MgScNO (space group Pmma, orthorhombic) by PBEsol => wavenumber of the lowest-lying optical phonon at the Brillouin zone centre (negative if imaginary) 125.4 1/cm, mean electronic dielectric constant ε_∞ 5.038, polarization-averaged long-wavelength refractive index 2.244
Hf2CoSn3 (space group Cmmm, orthorhombic) by r2SCAN => wavenumber of the lowest-lying optical phonon at the Brillouin zone centre (negative if imaginary) -76.24 1/cm
kesterite Cu2ZnSnS4, biaxial ε_∥ = +2.4%, (001) plane by r2SCAN => wavenumber of the lowest-lying optical phonon at the Brillouin zone centre (negative if imaginary) 75.33 1/cm
Mo3SnS7Te (space group P3m1, trigonal) by rVV10 => wavenumber of the lowest-lying optical phonon at the Brillouin zone centre (negative if imaginary) 13.57 1/cm